Computed values

MACE-MPA-0 (machine-learned potential) predicts that Ru at the Co position (Ru_Co) in Mn2CoAl [F-43m, #216] (site fraction 1/8) has a substitution energy of 0.19 eV. SCAN+rVV10 predicts that the (010) surface of MgCdZnSe3 [Imm2] (4.2 Å film) has an ionization potential of 6.18 eV.